Simulation summary

compound; space group; method; result
Y3Rh2Sn4; C2/m, no. 12; DFT-r2SCAN; "L* 75; redness (a*) 1; CIELAB yellow-blue coordinate b* 2; C* 3"
Ba2MnS3F2; Pnma, no. 62; DFT-r2SCAN; "m_h* (∥ a) 3.5 m_0; m_h* along c 4.0 m_0"